Computed values

Compound  Symmetry  Case  Functional  Remark  Result
KAgZn₂As₂Se₆(101) surface  I222  -  r2SCAN  perhaps lowered by a distortion  surface energy 0.27 J/m2
Zr₂Co₂SnTe  R3m  -  r²SCAN+rVV10  -  bulk modulus 143 GPa
WBSe₃(0001) surface  P3̄m1  -  r²SCAN+rVV10  -  surface energy 0.20 J/m2
CuTeSeI  P2₁/c  temperature: 300  r²SCAN+rVV10  -  lattice thermal conductivity along c at 300 K by the Boltzmann equation in r2SCAN 0.73 W/(m K)